Computed values

| crystal | space group | system | theory | remark | formation energy E_f [eV] |
|---|---|---|---|---|---|
| RhCu | P4/nmm | neutral Cu vacancy, rhodium-rich, 32 atoms/cell | MACE-MPA-0 (machine-learned potential) | - | 1.35 |
| CdHg₄Se₃Te₂ | Cm | neutral Te on the Se site (site 2 of 3), 30-atom simulation cell, with respect to the elemental phases | MS0 | doubtful: it includes the strain energy of another functional's geometry | -0.07 |